Simulation summary

Within GGA-PBE, monoclinic ordered ZnS0.25Se0.375Te0.375 (Pm) (under biaxial strain of -4.5% in the (001) plane, other dimensions fixed) is found to have a mean distance to the nearest neighbour of 2.404 Å, a shortest distance from S to its first shell of neighbours of 2.309 Å and a longest distance from S to its first shell of neighbours of 2.357 Å. Within GGA-PBE, monoclinic YDS (C2/m) (in the unit cell of Sc2Si2O7) is found to have a mean distance to the nearest neighbour of 1.705 Å and a mean distance from the Y site to its 6 nearest neighbours of 2.184 Å. WVC2 (Pmm2) (+3.6% shear strain between [001] and [100]) was studied in r²SCAN, where its mean distance to the nearest neighbour equals 2.115 Å, its shortest distance from W to its first shell of neighbours equals 2.139 Å and its longest distance from W to its first shell of neighbours equals 2.196 Å. Within GGA-PBEsol, a sheet of Pd2SeTe (on the lattice of Mn2SeTe) is found to have a mean distance to the nearest neighbour of 2.558 Å, a height between the outermost atoms of 3.793 Å and a mean distance from the Pd site to its 8 nearest neighbours of 2.578 Å. monoclinic ordered Sc0.25In0.25Al0.5N (Pm) (in the unit cell of ScGaAl2N4) was studied in GGA-PBEsol, where its mean distance to the nearest neighbour equals 1.895 Å and its mean distance from the In site to its 4 nearest neighbours equals 2.054 Å. Within r2SCAN+D3(BJ), alpha-bismuth(I) iodide (C2/m) (+1.2% shear deformation between [010] and [100]) is found to have a mean distance to the nearest neighbour of 3.079 Å, a shortest distance from Bi to its first shell of neighbours of 3.025 Å and a longest distance from Bi to its first shell of neighbours of 3.128 Å. Within GGA-PBE, tetragonal ordered Si2.5Ge1.5C (I-4m2) (under biaxial strain of +3% in the (001) plane, other dimensions fixed) is found to have a mean distance to the nearest neighbour of 2.203 Å, a shortest distance from Si to its first shell of neighbours of 2.094 Å and a longest distance from Si to its first shell of neighbours of 2.365 Å. Within GGA-PBE, rhombohedral PbSiGe2 (R3m) (uniaxially strained by +2.4% along [0001], zero transverse strain) is found to have a mean distance to the nearest neighbour of 2.538 Å, a shortest distance from Ge to its first shell of neighbours of 2.444 Å and a longest distance from Ge to its first shell of neighbours of 2.833 Å. TaNbW5Mo (R3m) (+1.6% biaxial strain in the (0001) plane, other dimensions held) was studied in r²SCAN, where its mean distance to the nearest neighbour equals 2.738 Å, its shortest distance from Nb to its first shell of neighbours equals 2.764 Å and its longest distance from Nb to its first shell of neighbours equals 2.829 Å. Within GGA-PBE, Cu5Pb2O6 (P-31m) (on the lattice of Ag5Pb2O6) is found to have a mean distance to the nearest neighbour of 2.024 Å and a mean distance from the Cu site to its first shell of neighbours of 1.940 Å. rhombohedral TiSi4C5 (R3m) (under biaxial strain of +2% in the (0001) plane, other dimensions fixed) was studied in GGA-PBEsol, where its mean distance to the nearest neighbour equals 1.918 Å, its shortest distance from C to its first shell of neighbours equals 1.892 Å and its longest distance from C to its first shell of neighbours equals 2.067 Å. SrCaF4 (R-3m) (+3% biaxial strain in the (0001) plane, other dimensions held) was studied in GGA-PBEsol, where its mean distance to the nearest neighbour equals 2.410 Å, its shortest distance from Ca to its first shell of neighbours equals 2.345 Å and its longest distance from Ca to its first shell of neighbours equals 2.462 Å. hexagonal CaCuP (P6_3/mmc) (in the unit cell of SrCuP) was studied in GGA-PBEsol, where its mean distance to the nearest neighbour equals 2.613 Å and its mean distance from the Ca site to its 12 nearest neighbours equals 3.151 Å. Within GGA-PBEsol, an ultrathin sheet of SnSeTe is found to have a mean distance to the nearest neighbour of 2.837 Å, a height between the outermost atoms of 3.945 Å, a lattice constant a of 3.708 Å, a lattice constant b of 6.747 Å and a mean distance from the Sn site to its 6 nearest neighbours of 2.877 Å. A sheet of TiHfS2Se2 was studied in GGA-PBEsol, where its mean distance to the nearest neighbour equals 2.501 Å, its height between the outermost atoms equals 3.230 Å, its lattice constant a equals 3.467 Å, its lattice constant b equals 5.986 Å and its mean distance from the Hf site to its 6 nearest neighbours equals 2.596 Å. Within GGA-PBE, hexagonal MgZn2O3 (P6_3mc) (under biaxial strain of +3% in the (10-10) plane, other dimensions fixed) is found to have a mean distance to the nearest neighbour of 2.033 Å, a shortest distance from Mg to its first shell of neighbours of 2.018 Å and a longest distance from Mg to its first shell of neighbours of 2.048 Å.